Calculated properties

Within r2SCAN meta-GGA, a neutral vacant La site (site 2 of 2) in orthorhombic La₃GeSe₂ [Immm, no. 71] (30-atom simulation cell) is found to have a density of states N(E) averaged over approximately EF ± 0.4 eV of 0.280 states/eV per atom.
A Rh dopant on a Ti site in rhombohedral Ti₃Ni₄ [R3̄, no. 148] (1 in every 12 substituted) was studied in r2SCAN+rVV10, where its density of states N(E) averaged over approximately EF ± 0.4 eV equals 0.759 states/eV per atom.
Within SOGGA11, trigonal Ta₃Nb₂C₂N₃ [P3m1, no. 156] is found to have a density of states N(E) averaged over approximately EF ± 0.4 eV of 0.448 states/eV per atom.
Within optB88-vdW, monoclinic W₃Si₅C₈ [Pm, no. 6] is found to have a density of states N(E) averaged over approximately EF ± 0.4 eV of 0.362 states/eV per atom.